DFT results

crystal & functional & remark & reaction energy with each species adsorbed separately [eV] \\
\hline
CHCCCHCCHO* → CHCCCHCCO* + H* on Ir(100) & RPBE//rev-vdW-DF2 & not checked against measurements & -0.33 \\
RuCl2(CO)3* + AlCl3* → RuCl(CO)3* + AlCl4* step on the (110) surface of RuAl with mixed Al/Ru termination & RPBE//rev-vdW-DF2 & this method puts whole depositions too far uphill & -0.10 \\